Ag3MnF7 (Cm)
functional: r²SCAN+rVV10
bulk modulus K: 55 GPa

monoclinic O9 Sr2 V3 (Cc, #9)
functional: r²SCAN
bulk modulus K: 90 GPa

cubic Cr4 Cu3 O12 Y1 (Im-3, #204)
functional: r²SCAN+U
bulk modulus K: 230 GPa

Ti6Ga2P (P-62m)
functional: r²SCAN
bulk modulus K: 139 GPa

Y5Al2O2 (Imma)
functional: GGA-PBEsol
bulk modulus K: 75 GPa

CdZnPb2Sb4 (I-4)
functional: r²SCAN+rVV10
bulk modulus K: 43 GPa

orthorhombic Mn2 N1 Zn1 (Cmcm, #63)
functional: r²SCAN
bulk modulus K: 102 GPa

BaGe (Pnma)
functional: r²SCAN+rVV10
bulk modulus K: 38 GPa

rhombohedral Mn2 Se6 Ta1 (R-3, #148)
functional: r²SCAN+rVV10
bulk modulus K: 37 GPa

monoclinic K2 O7 Se2 (C2/c, #15)
functional: r²SCAN
bulk modulus K: 26 GPa

orthorhombic Al1 Ge1 Th1 (Cmcm, #63)
functional: r²SCAN
bulk modulus K: 92 GPa

orthorhombic B2 Mo2 Ru1 (Pnnm, #58)
functional: r²SCAN
bulk modulus K: 318 GPa